Simulation summary

Q: What does r²SCAN+rVV10 give for Cs4La3NpS8 in No. 166?
A: The average net Bader charge per Cs atom is 0.79 e, the average net Bader charge per La atom is 1.92 e, the average net Bader charge per Np atom is 1.91 e and the average net Bader charge per S atom is -1.35 e.

Task: estimate the DFT-r2SCAN result for Zr2Ni2Ge in No. 15.
Answer: average net Bader charge per Zr atom 1.46 e, average net Bader charge per Ni atom -1.04 e and average net Bader charge per Ge atom -0.84 e

Task: estimate the r²SCAN+rVV10 result for ordered RbHg0.5Cd0.5Cl3 in No. 87.
Answer: average net Bader charge per Rb atom 0.88 e, average net Bader charge per Hg atom 0.97 e, average net Bader charge per Cd atom 1.22 e and average net Bader charge per Cl atom -0.66 e

Q: What does DFT-r2SCAN give for La4Pb3 in No. 220?
A: The average net Bader charge per La atom is 1.37 e and the average net Bader charge per Pb atom is -1.83 e.

Q: What does DFT-r2SCAN give for Cs2MgU3O12 in No. 166?
A: The average net Bader charge per Cs atom is 0.92 e, the average net Bader charge per Mg atom is 1.78 e, the average net Bader charge per U atom is 3.03 e and the average net Bader charge per O atom is -1.06 e.

Q: What does DFT-r2SCAN give for Sc5Pd4Zn in No. 123?
A: The average net Bader charge per Sc atom is 1.57 e, the average net Bader charge per Pd atom is -1.64 e and the average net Bader charge per Zn atom is -1.31 e.

Task: estimate the DFT-r2SCAN result for La9B3C6Br5 in Pmmn.
Answer: average net Bader charge per La atom 1.57 e, average net Bader charge per B atom 1.21 e, average net Bader charge per C atom -2.27 e and average net Bader charge per Br atom -0.82 e

Q: What does DFT-r2SCAN give for CsGdO2 in P63/mmc?
A: The average net Bader charge per Cs atom is 0.78 e, the average net Bader charge per Gd atom is 2.09 e and the average net Bader charge per O atom is -1.44 e.